Computed values

PtSe4Ta (C2/c), uniaxial strain ε = -0.75% along [010]; PBE+D3(BJ); longest center-to-vertex distance in the Se coordination polyhedron: 2.654 Å; avg. transverse strain ε_T: 0.274 %
BaFe2Al9 (P6/mmm); DFT-PBE; calculated E_g sampled on the k-grid (possibly larger than the full-zone gap, set to 0 when less than 0.1 eV): 0.00 eV